Ba2Sr2Mg4Si3Ge (space group #107)
functional: optB86b-vdW
remark: doubtful: it includes the strain energy of another functional's geometry
energy of mixing from BaSrMg2Si2 and BaSrMg2Ge2 in the P4mm structure: -0.361 meV/atom